| formula | space group | case | theory | result |
|---|---|---|---|---|
| Mg4PtPdGe2 | P-6m2 | - | DFT (r2SCAN) | average DOS within approximately ±0.2 eV of the Fermi level 0.220 states/eV per atom |
| SrLaRu2Ge2 | P4mm | +6.75% shear strain between [100] and [001] | DFT (LDA) | average DOS within approximately ±0.2 eV of the Fermi level 0.719 states/eV per atom; strain-induced change in total energy 6.963 meV/atom; shearing stress 1.519 GPa |
| Ge₂Ni₂PdW | P4mm | - | HISS | average DOS within approximately ±0.2 eV of the Fermi level 0.375 states/eV per atom |
| FeP₂Ta₆ | P-62m | - | AM05 | average DOS within approximately ±0.2 eV of the Fermi level 0.698 states/eV per atom |